Simulation summary

tetragonal BaTiO3 (P4mm), C on O's site, on the 2c site with 2 Ti neighbours at a mean 1.99 Å, with the pure elements as reservoirs
functional: r2SCAN with HSE06 band edges
remark: the perfect host is probably unstable at 0 K; an unsure finite-size correction; not checked against measurements
formation energy (E_F = E_g/2): 3.41 eV
most stable charge state with the Fermi level at midgap: 6 e

SiO2 on the polar faces of 4H-SiC, Si atom (bonded to 3 O at 1.61 to 1.81 Å and 1 Si at 2.59 Å; 2.2 Å from the defect's centre; 2.0 Å into the amorphous SiO2 from the interface at the Si face (0001) of 4H-SiC) at an O vacancy with added 2 H (charge +2; 1.2 Å into the amorphous SiO2 from the interface at the Si face (0001) of 4H-SiC) in a stack
functional: PBEsol ΔSCF on HSE06 geometries
remark: atoms' shifts narrowly missed their lab check; one small model of the interface; the passivant doesn't stay bonded at the defect; the frozen core made Si's shifts 12% too large in test molecules
Si 2p core-level shift relative to the same atom in the defect-free structure: 0.69 eV
initial-state contribution to the Si 2p core-level shift relative to the same atom without the defect: 1.57 eV
final-state relaxation contribution to the Si 2p BE shift vs. the same atom with no defect: -0.88 eV

clean, dimerized Si0.5Ge0.5(100) with p(2x2) dimer buckling, F atom (bonded to Si of the surface) of reacted SiF4 (split into F3Si (on Ge) and F (on Si)), coverage 0.82 × 10¹⁴ cm⁻²
functional: PBEsol ΔSCF on r2SCAN+rVV10 geometries
remark: not checked against measurements; one random arrangement of the alloy; other products may be lower
F 1s core-level shift (CLS) from the line of F bound to Si in gas-phase SiF4: -4.22 eV

reaction AlH(Me-amd)* → Al(Me-amd)* + H* on Cu(111), Me-amd: N,N'-dimethylacetamidinate
functional: r2SCAN+rVV10//rev-vdW-DF2
remark: this method puts whole depositions too far uphill
reaction energy for separately adsorbed reactants and products: -0.09 eV

hydroxylated monoclinic HfO2 (-111) surface with 2.3 terminal OH/nm² and 2.3 bridging OH/nm², etch step *Hf + *OH + HF(g) + HF(g) → *Hf-F + HF(g) + H2O(g) (HF turning OH into H2O, with a second HF as the proton's relay), 1.31 nm² slab cell
functional: RPBE//r2SCAN+rVV10
remark: not checked against measurements; a better way to the gas may need less; no saddle was found
E_a,overall (largest rise from any state to a later one, incl. desorption): 1.09 eV

WF6(ads) on clean Ru(10-10), molecularly adsorbed at 1.09 per nm²
functional: vdW-DF2
remark: the same calculation in r2SCAN+rVV10 missed its lab check
adsorbate binding energy E_b (more negative = stronger binding): -1.06 eV

clean (010) surface of β-Ga2O3, surface Ga atom (bonded to 3 O, and to O of the adsorbate; 0.1 Å below the adsorbate-free surface's top heavy atom) beside the adsorbed product of the step H2O → OH* + H* (H2O dissociates at a bond to H), coverage 0.73 × 10¹⁴ cm⁻²
functional: r2SCAN on r2SCAN+rVV10 geometries
remark: the surface is metastable, as it has a lower form; the product may have lower forms
Q_Bader of Ga (ground state): 1.92 e
Bader atomic charge q(Ga) in the core-hole final state, hole charge counted: 2.31 e

AlSb (F-43m) with Si on 6.25% of the Al sites (1.1×10²¹ cm⁻³), periodic array of neutral dopants, at the undoped r2SCAN+rVV10 lattice, no spin-orbit coupling
functional: TASK on r2SCAN geometries
remark: not checked against measurements
total magnetization per dopant atom: 0.82 μ_B
on-site magnetic moment of silicon: 0.13 μ_B
magnetic moment μ_NN on the neighbors of Si: 0.21 μ_B

CH2CH2I adsorbate on Ir(111) precovered with ethylcyclopentadienyl at an areal density of 1.9 nm⁻², slab cell with a surface area of 1.61 nm²
functional: r2SCAN+rVV10//rev-vdW-DF2
remark: the same calculation in rev-vdW-DF2 missed its lab check on clean surfaces
E_f [CH4(g)/HI(g)/H2(g) reference]: 0.68 eV

a 4-atom Pd cluster on bare rutile TiO2(110), lowest heaped or upright form
functional: r2SCAN+rVV10
remark: depends on the slab's thickness
min. d(Pd–Pd), intracluster: 2.48 angstrom
distance to the nearest surface O atom: 2.13 angstrom
cluster net charge from Bader analysis: 0.39 e
sum of the Hirshfeld spin moments of the cluster atoms: 1.9 μ_B
cluster/support interaction energy with the isolated cluster kept at its adsorbed geometry (positive for attraction): 3.85 eV

gallium zinc oxide (amorphous, 1 Ga per 5 Zn), Zn atom (bonded to 4 O; 3.01 Å from the defect) at an O vacancy holding one H (charge -1; as H on metal; the missing O was bonded to 1 Ga and 2 Zn; nearest metals Ga at 1.5 Å, Zn at 1.5 Å, Zn at 1.9 Å, Zn at 3.1 Å and Zn at 3.2 Å)
functional: DFT (r2SCAN)
remark: such values missed their lab check; a learned potential made the glass; it may ionize in a larger cell; metals trap two of the electrons, and in HSE06 such forms are almost never as stable as charge +1
C_Q (e²qQ/h) of ⁶⁷Zn: 30.8 MHz
electric-field-gradient (EFG) asymmetry η: 0.13

a-InGaZnO (In:Ga:Zn = 10:1:1), In atom (bonded to 5 O and 1 H; to 6 O without the defect; 2.14 Å from the defect) at an O vacancy holding one H (charge +1; as H on metal; the missing O was bonded to 3 In and 1 Ga; nearest metals Ga at 1.8 Å, In at 2.2 Å, In at 2.5 Å, In at 2.8 Å and In at 3.6 Å)
functional: HSE06 on r2SCAN geometries
remark: such values missed their lab check, which had only other elements; a learned potential made the glass; the structure isn't a minimum in HSE06
¹¹⁵In NQCC (C_Q): -214 MHz

elementary step COH* → CO* + H* on the Al/Cu-terminated θ-CuAl2(101) surface
functional: optB88-vdW//rev-vdW-DF2
remark: not checked against measurements
reaction energy for separately adsorbed reactants and products: -0.69 eV

the product complex of the gas-phase ligand exchange Nb(CH3)2F3 + Al(CH3)3 → Nb(CH3)3F2 + Al(CH3)2F, singlet
functional: ωB97X-D3(BJ)
d(Nb–F) for the bond broken by the reaction: 2.18 angstrom
bond order (Mayer) of the Nb–F bond broken on going from reactants to products: 0.36
d(Al–C) for the bond broken by the reaction: 3.55 angstrom
bond order (Mayer) of the Al–C bond broken on going from reactants to products: 0.00
d(Nb–C) for the bond formed by the reaction: 2.14 angstrom
Nb–C Mayer BO (bond made in the reaction): 1.20

InP(110) + 4.1 N/nm² (adsorbed on the bare surface), removal of one surface atom as In(g), 1.47 nm² slab cell
functional: r2SCAN+rVV10
remark: not checked against measurements; a rebuilt layer, which a real surface needn't reach; an upper bound
energy cost of removal at the easiest site found, with any ligands abstracted from the surface: 3.73 eV

Ge(111) with a monolayer of H (one on each outermost Ge atom), etch step (*Ge)GeHF2 + HF(g) → *GeH + GeHF3(g) (HF breaking the last Ge-Ge back bond), A_cell = 1.25 nm²
functional: transition-state theory on HSE06-D3(BJ)//r2SCAN+rVV10
remark: r2SCAN+rVV10 missed its lab check on barriers
log10 of the forward rate per vacant site (s⁻¹) from the gas at a reactant partial pressure of 1 Torr and 25 °C: -23.7
log10 of the forward rate per vacant site (s⁻¹) from the gas at a reactant partial pressure of 1 Torr and 250 °C: -12.2
log10 of the forward rate per vacant site (s⁻¹) from the gas at a reactant partial pressure of 1 Torr and 600 °C: -5.9
log10 of the rate constant in s⁻¹ for passage from the adsorbed state through the TS at 25 °C: -19.4
log10 of the rate constant in s⁻¹ for passage from the adsorbed state through the TS at 250 °C: -5.8
log10 of the rate constant in s⁻¹ for passage from the adsorbed state through the TS at 600 °C: 1.4

reaction Ni(iPr-amd)2* → Ni(iPr-amd)* + iPr-amd* on Al-terminated NiAl(100), iPr-amd: N,N'-diisopropylacetamidinate
functional: rev-vdW-DF2
remark: this method missed its lab check; the path may rise further; only an estimate, as no saddle converged
transition-state level on the energy profile, with the gas-phase reactant as zero: -0.76 eV

SiH3CH2CHCH2* → CH2CHCH2* + SiH3* on the Ni/Si-terminated NiSi(010) surface (b < a < c)
functional: harmonic transition-state theory on rev-vdW-DF2
remark: this method missed its lab check on barriers; a pose with a barely broken bond is lower; a much lower path may exist
log10 k_b (s⁻¹ per site, unit coverages) at 300 °C: 2.8

RuCp2 adsorbed on Al-terminated RuAl(100) precovered with 3.1 CH3CH(CH2)CH3 per nm², slab cell with a surface area of 1.61 nm²
functional: rev-vdW-DF2
net QTAIM charge on the adsorbate: -0.05 e
ΔΦ (after minus before adsorption): -0.24 eV
largest harmonic frequency of the adsorbed species: 3159 cm-1

GaAs (F-43m) with Sb replacing 3.12% of the As atoms (6.9×10²⁰ cm⁻³), neutral dopants arranged periodically, fixed undoped r2SCAN cell, without spin-orbit interaction
functional: HSE06 on r2SCAN geometries
remark: not checked against measurements
E_V(doped) − E_V(undoped) with the host cores aligned: 0.043 eV
unfolded weight at the valence band edge E_v: 98 %
antimony character of the valence band edge: 5.9 %
doping-induced conduction band edge shift (aligned at the host cores): 0.032 eV
band-unfolding weight of the CBM state: 94 %
antimony character of the conduction band edge: 0.6 %

TaBr3Cl2 + HCl → TaBr2Cl3 + HBr (gas-phase protonolysis)
functional: ωB97M-V//ωB97X-D3(BJ)
Eckart tunneling correction factor for the highest transition state at 100 °C: 1.2
Eckart tunneling correction factor for the highest transition state at 200 °C: 1.1
Eckart tunneling correction factor for the highest transition state at 300 °C: 1.1
Eckart tunneling correction factor for the highest transition state at 400 °C: 1.1

indium gallium oxide (amorphous, 1 In per 2 Ga), Ga atom (with a share of the trapped electrons; neighbours O at 1.87, 1.99 and 2.07 Å; nearest metal In at 2.62 Å; 1.78 Å from the defect) at an O vacancy holding one H (charge -1; as H on metal; the missing O was bonded to 2 In and 1 Ga; nearest metals In at 1.6 Å, Ga at 1.8 Å, In at 2.5 Å, Ga at 3.1 Å and Ga at 3.3 Å)
functional: LAK ΔSCF on r2SCAN geometries
remark: not checked against measurements; a learned potential made the glass; metals trap two of the electrons, and in HSE06 such forms are almost never as stable as charge +1; without the cell's charged background, about 0.2 eV higher per unit of positive charge
Ga 2p BE shift vs. mean Ga BE of the defect-free film: -0.29 eV

M-phase (P21/c) Hf0.5Zr0.5O2 (-111) film with 6 layers of metal ions and vacuum on both sides, Hf/Zr alternate-plane ordering, clean, 2 Ga-for-Hf substitution and 1 V_O per 44 Å² surface unit cell, dopants in the subsurface cation plane (second from the surface)
functional: r2SCAN+rVV10
remark: not checked against measurements; includes a move of the O vacancy to the surface
solution energy per Ga, taking up β-Ga2O3 and giving off monoclinic HfO2: 0.998 eV per Ga
doping-induced shift of the dopant-side vacuum level relative to the far-side vacuum level: -0.05 eV

GaN (hexagonal, P63mc) with 2.78% Ti occupancy on the Ga site (1.2×10²¹ cm⁻³), neutral-dopant supercell, cell held at the pristine r2SCAN lattice, mirror-only site symmetry, spin-orbit coupling omitted
functional: HSE06 on r2SCAN geometries
remark: not checked against measurements; another form is close in energy, and other methods may prefer it
mean energy of the lowest Ti d resonance in the minority spin channel of the conduction band relative to the VBM: 5.60 eV
bottom edge of the lowest Ti d level (minority spin) in the CB relative to the VBM: 5.28 eV
upper edge of the lowest minority-spin Ti d band in the conduction band, above the VBM: 5.94 eV
filling of the lowest minority-spin Ti d level in the conduction band: 0.0 %
share on Ti of the lowest minority-spin Ti d level in the conduction band: 52 %

3C-SiC (F-43m), Mo migration by the interstitial mechanism, path: the lowest for long-range travel, charge +1
functional: hybrid DFT (HSE06)
remark: not checked against measurements
barrier height for migration: 1.99 eV
migration volume (positive if pressure raises the barrier): 0.3 Å³
minimum ∂E_m/∂ε_biax over orientations, (001) plane, tensile strain positive: -6 meV/%
maximum ∂E_m/∂ε_biax over orientations, (001) plane, tensile strain positive: -3 meV/%
min. dE_m/dε over orientations (uniaxial stress ∥ [110], tensile ε > 0): -34 meV/%
max. dE_m/dε over orientations (uniaxial stress ∥ [110], tensile ε > 0): 30 meV/%

indium gallium oxide (amorphous, 2 In per 1 Ga), O atom (bonded to 4 Ga; 3.72 Å from the defect) at interstitial H (charge +1; as a hydroxyl; nearest metals Ga at 2.4 Å, Ga at 2.4 Å, Ga at 2.4 Å, In at 2.8 Å and In at 2.9 Å)
functional: HSE06 on r2SCAN geometries
remark: such values missed their lab check; a learned potential made the glass
¹⁷O quadrupole coupling constant (C_Q): 1.71 MHz

zinc-blende gallium(III) arsenide, cobalt substituting for gallium, charge -1, spin 3/2, about Td symmetry, nucleus: Ga with 4 As at 2.45 to 2.46 Å, 6.92 Å from the atom with the most spin, mean of 12 alike
functional: PBEsol on HSE06 geometries
Voronoi spin population of the atom: 0.001 electrons

Co atom dissolved interstitially in amorphous SrTiO3, charge state q = +3, electron chemical potential at midgap, average over the cells' most stable sites
functional: PBEsol on r2SCAN geometries
remark: not checked against measurements; a learned potential made the glass
solution energy relative to bulk Co: 1.57 eV
incorporation energy relative to an isolated Co atom: -4.25 eV

CHF3 adsorbed on bare Ta(110), coverage 0.81 per nm², intact
functional: r2SCAN+rVV10
shortest F(adsorbate)-Ta(surface) bond length: 2.73 angstrom
largest change in C-F bond length on adsorption: 0.031 angstrom
largest change in C-H bond length on adsorption: 0.001 angstrom

gaseous TiCl2(OH), name: dichloro(hydroxo)titanium
functional: binary-encounter-Bethe (BEB) theory on G0W0 levels//ωB97X-D3(BJ)
remark: not checked against measurements
ionization rate constant K_iz for Maxwellian electrons at T_e = 2 eV: 2.5e-16 m³/s
ionization rate constant K_iz for Maxwellian electrons at T_e = 3 eV: 2.4e-15 m³/s
ionization rate constant K_iz for Maxwellian electrons at T_e = 5 eV: 1.7e-14 m³/s
ionization rate constant K_iz for Maxwellian electrons at T_e = 10 eV: 8.8e-14 m³/s

Cu substituting for In, with H added, near the a-HfO2/a-In2O3 interface, a-In2O3 side of interface 1, d = 3.2 Å
functional: TASK
remark: one site in one model; the glass itself may hold the carrier; includes a wider rearrangement of the stack; involves a charge at which the stack's own anions bond to each other; its depth differs with its charge; not checked against measurements
ε(+4/+3) − E_VBM, a-In2O3: 0.01 eV
ε(+3/+1) − E_VBM, a-In2O3: 0.49 eV
ε(+3/0) − E_VBM, a-In2O3: 0.67 eV

SiH3N(CH3)2* dissociation to N(CH3)2* and SiH3* on the Si-terminated NbSi2(10-12) surface at a precoverage of 9.1 Cl nm⁻², slab cell with a surface area of 1.53 nm²
functional: r2SCAN+rVV10//rev-vdW-DF2
remark: the same calculation in rev-vdW-DF2 missed its lab check on clean surfaces' barriers; the layer has a lower arrangement that the search missed; the surface itself rearranges; the layer rearranges into a higher form than its reference, and a lower one may exist; the search may have missed a lower arrangement of the layer; may include a further rebuilding of the surface
transition-state level on the energy profile, with the gas-phase reactant as zero: 0.86 eV